Simulation summary

At the GGA-PBEsol level, FeCo2Ni(11-20) in #160 (thickness t = 7.4 Å) shows a net magnetization of 1.66 Bohr magnetons per atom.
At the GGA-PBEsol level, the (001) surface of CoPd2 in Immm (8.1 Å film) shows a net magnetization of 0.95 Bohr magnetons per atom.
At the GGA-PBEsol level, TiMnO4(001) in #13 (thickness t = 7.3 Å) (remark: not the ground state) shows a net magnetization of 0.50 Bohr magnetons per atom.
At the GGA-PBEsol level, the (110) surface of TiVRhGa in F-43m (10.8 Å film) shows a net magnetization of 0.65 Bohr magnetons per atom.
According to PBEsol+SOC, neptunium diarsenide in #129 has a net magnetization of 0.78 Bohr magnetons per atom.
At the GGA-PBEsol level, Fe3Ni5 in R3m shows a net magnetization of 1.30 Bohr magnetons per atom.
At the GGA-PBEsol level, B2 zirconium cobalt(110) (thickness t = 11.1 Å) (remark: not the ground state) shows a net magnetization of 0.02 Bohr magnetons per atom.
At the GGA-PBEsol level, Fe5NiAl6(010) in #65 (thickness t = 18.1 Å) (remark: doubtful) shows a net magnetization of 0.35 Bohr magnetons per atom.
According to HSE06 hybrid DFT, Fe4Co6NiPd5 in #2 has a net magnetization of 1.70 Bohr magnetons per atom.
At the GGA-PBEsol level, Ru2Rh2Co3(11-20) in #160 (thickness t = 3.9 Å) shows a net magnetization of 0.85 Bohr magnetons per atom.
At the HSE06 hybrid DFT level, a slab cut parallel to the (111) plane of K2VBr6 (film thickness ~12 Å, plane indexed on the ordered lattice, Rb replacing the outermost K atoms) shows a net magnetization of 0.11 Bohr magnetons per atom.
At the PBEsol+SOC level, GdYSc2O6 in #31 shows a net magnetization of 0.70 Bohr magnetons per atom.
At the DFT-LDA level, Ni6CoCu2In6 in #148 shows a net magnetization of 0.15 Bohr magnetons per atom.
At the HSE06 hybrid DFT level, Li2EuGeS4(100) in #121 (thickness t = 9.7 Å) shows a net magnetization of 0.88 Bohr magnetons per atom.
At the vdW-DF level, Co4NiCu(11-20) in #156 (thickness t = 6.1 Å) shows a net magnetization of 1.26 Bohr magnetons per atom.
At the r2SCAN+rVV10 level, beta-bismuth ferrite(100) (thickness t = 8.3 Å) (remark: not the ground state) shows a net magnetization of 1.00 Bohr magnetons per atom.
According to r2SCAN meta-GGA, a (100) film of ZrVSb (about 8 Å thick (on the ordered crystal's own axes), with P for the outermost Sb) (remark: doubtful: the cells may be in different spin or electronic states, so their differences needn't come from the stated change) has a net magnetization of 0.28 Bohr magnetons per atom.
At the DFT-LDA level, the (110) surface of K2NaCrF6 in Fm-3m (8.8 Å film) shows a net magnetization of 0.30 Bohr magnetons per atom.
At the r2SCAN meta-GGA level, Nb2VO6 in #12 shows a net magnetization of 0.33 Bohr magnetons per atom.
At the GGA-PBEsol level, Mn2GeSe4 in I-42m (remark: not the ground state) shows a net magnetization of 1.41 Bohr magnetons per atom.
At the GGA-PBEsol level, a slab cut parallel to the (010) plane of gadolinium monosilicide (approx. thickness 8 Å, Ti instead of the outermost Gd) shows a net magnetization of 1.78 Bohr magnetons per atom.
At the WC level, Rh4Co5(110) in #139 (thickness t = 10.8 Å) shows a net magnetization of 1.20 Bohr magnetons per atom.
According to r2SCAN meta-GGA, Fe3Ga2(11-20) in #166 (thickness t = 6.1 Å) has a net magnetization of 1.57 Bohr magnetons per atom.
At the vdW-DF-cx+SOC level, K2MnH6 in Fm-3m shows a net magnetization of 0.33 Bohr magnetons per atom.
At the GGA-PBEsol level, ScNbCo2(110) in #123 (thickness t = 4.3 Å) shows a net magnetization of 0.00 Bohr magnetons per atom.
According to HISS, a (110) film of TiMnIrZn (about 8 Å thick, with Ta for the outermost Ti) has a net magnetization of 0.88 Bohr magnetons per atom.
According to LDA+U, ilmenite-type nickel titanate(11-20) (thickness t = 7.5 Å) (remark: not the ground state) has a net magnetization of 0.40 Bohr magnetons per atom.
At the HSE06 hybrid DFT level, the (110) surface of MnRhTe in F-43m (6.4 Å film) shows a net magnetization of 1.35 Bohr magnetons per atom.
According to r2SCAN meta-GGA, Fe3Pt2Ni5 in #123 has a net magnetization of 1.33 Bohr magnetons per atom.
According to r2SCAN meta-GGA, the (100) surface of Ir2Co in C2/m (14.0 Å film) has a net magnetization of 0.94 Bohr magnetons per atom.
According to WC, a slab cut parallel to the (11-20) plane of Fe3CoNi (with a thickness of about 7 Å) (remark: not the ground state) has a net magnetization of 2.07 Bohr magnetons per atom.
At the HSE06 hybrid DFT level, Mn2CoS3O3 in Cm shows a net magnetization of 0.57 Bohr magnetons per atom.